First-principles data

ordered InTe0.5S0.5, isolated sheet by DFT (LDA) (remark: doubtful: it includes the strain energy of another functional's geometry) → energy of formation -0.39 eV/atom
Nb4Zn2AgAl6Si3 (Pmm2) by PW91 (remark: doubtful: it includes the strain energy of another functional's geometry) → energy of formation -0.26 eV/atom
CuPt-ordered GaP0.5As0.5 by MACE-MPA-0 (machine-learned potential) → energy of formation -0.39 eV/atom
Cu3Au-type LiAu3 by SevenNet-l3i5 (machine-learned potential) → energy of formation -0.36 eV/atom
rhombohedral ordered PbS0.5Se0.5 (R-3m) by PBE+rVV10L (remark: doubtful: it includes the strain energy of another functional's geometry) → energy of formation -0.59 eV/atom
orthorhombic TiSnS4 (Imma) by DFT (LDA) → energy of formation -0.93 eV/atom
tetragonal Sr2Bi (I4/mmm) by DFT-PBE (remark: doubtful: it includes the strain energy of another functional's geometry) → energy of formation -0.76 eV/atom
monoclinic Ge5SiP6 (Cm) by PET-OMat-S+D3(BJ) (machine-learned potential) → energy of formation -0.03 eV/atom